| Formula | Space group | Method | Remark | Formation energy referenced to the P63/mmc phases of ThAl3 and LuAl3 [meV per atom] |
|---|---|---|---|---|
| hexagonal LuThAl6 | P-6m2, No. 187 | PBEsol | doubtful | 17.78 |